Simulation summary

Pt₂PdZn₄ [I4/mmm, tetragonal]
functional: PBEsol
DOS within ~0.4 eV of E_F: 0.282 states/eV per atom

Ti₅TaSb₂ [P4̄m2, tetragonal]
functional: optB88-vdW
DOS within ~0.4 eV of E_F: 1.406 states/eV per atom